DFT results

Ruddlesden-Popper SnBa₂O₄, substitutional silicon on the tin site (SiSn), 1/5 substitution / r2SCAN meta-GGA / substitution energy E_sub: -1.9 eV
Al₂InP₂As in P6₃mc, substitutional germanium on the arsenic site (GeAs), 1/8 substitution / DFT (PBEsol) / substitution energy E_sub: 1.0 eV